DFT results

At the HSE06 on r²SCAN geometries level, an O atom (bonded to 1 In and 2 Ga; 3.51 Å from the defect) at an O vacancy (charge +2; the missing O was bonded to 2 In and 2 Ga; nearest metals In at 2.3 Å, Ga at 2.5 Å, In at 2.6 Å, Ga at 3.0 Å and Ga at 3.3 Å) in reduced-density amorphous InGaZnO4 (ρ = 5.53 g cm⁻³) (remark: such values missed their lab check; a learned potential made the glass) shows a nuclear quadrupole coupling constant C_Q of ¹⁷O of 5.91 MHz.